Calculated properties

formula & space group & case & theory & remark & manganese-55 hyperfine tensor eigenvalue closest to zero [MHz] & intermediate-magnitude principal value of the ⁵⁵Mn hyperfine tensor [MHz] & largest-magnitude principal value of the ⁵⁵Mn hyperfine tensor [MHz] & core-polarization contribution to the ⁵⁵Mn isotropic hyperfine constant [MHz] \\
\hline
rutile GeO2 & - & point defect Mn_Ge, charge 0, spin 3/2, about D2h symmetry, nucleus: Mn with 6 O at 1.88 to 1.91 Å, part of the defect and with the most spin & HSE & transition-metal guests' couplings missed their lab check; the orbital term is left out, and may be large & -113 & -127 & -132 & -253 \\
cubic Y2O3 & Ia-3 & Mn on Y's site, charge -1, spin 5/2, on the Y site with 6 O at a mean 2.28 Å, about S6 symmetry, nucleus: Mn with 6 O at 2.30 Å, part of the defect and with the most spin & HSE & transition-metal guests' couplings missed their lab check; the orbital term is left out, and may be large & -158 & -158 & -163 & -241 \\